First-principles data

Hf3MnN in Cmcm, orthorhombic, double counting: fixed, kelvin: 600 | r²SCAN+DMFT at 600 K with a fixed double counting, paramagnetic | gap in the paramagnetic DMFT spectral function: 0.0 eV | largest single-axis instantaneous local moment from dynamical mean-field theory: 2.23 Bohr magnetons
MnNi5 in Cmmm, orthorhombic, double counting: fixed, kelvin: 600 | r²SCAN+DMFT at 600 K with a fixed double counting, paramagnetic | gap in the paramagnetic DMFT spectral function: 0.0 eV | largest screened local moment along one axis from paramagnetic DMFT: 3.35 Bohr magnetons | largest single-axis instantaneous local moment from dynamical mean-field theory: 3.56 Bohr magnetons